{"compound": "In3NPAs(11-20) surface", "space_group": "No. 156", "system": "8.0 Å film", "method": "MACE-MPA-0 (machine-learned potential)", "surface energy [J/m²]": 0.34}
{"compound": "Sn3Se2Te(11-20) surface", "space_group": "No. 164", "system": "4.4 Å film", "method": "r2SCAN meta-GGA", "surface energy [J/m²]": 0.14}